Calculated properties

r2SCAN predicts that WIr5Al4 (P4/mmm) has a volume of 14 Å³/atom.

r2SCAN predicts that monoclinic BiGeNaTe3 (Cm) has a calculated band gap of 1.2 eV.

LDA predicts that kagome FeGe(10-11) (10.6 Å film) has a work function of 5.0 eV.

mBEEF predicts that the (11-20) surface of Ca2NiCu (R3m) (4.0 Å film) (remark: doubtful: it includes the strain energy of another functional's geometry) has a surface energy of 0.8 J/m2.